## Ac2 O3 (P-3m1, trigonal)
Boltzmann equation in the hybrid HSE06 results
coherence fraction κC/κL at 300 K (HSE06, BTE): 6.90 %
κL,max/κL,min (HSE06, 300 K): 1.17
phonon thermal conductivity κph at 300 K in the direction of poorest heat conduction, calculated with HSE06: 2.75 W/m·K
mean relative phonon linewidth at 300 K (HSE06): 4.1 %
direction-averaged lattice thermal conductivity κ_lat at 300 K from the HSE06 phonon BTE: 3.06 W/m·K

## Cu2 Se3 Si1 Te1 Zn1 (Cm, monoclinic)
r2SCANh, of the electrons alone, at long wavelengths results
Δn: 0.108
index of refraction (n): 2.821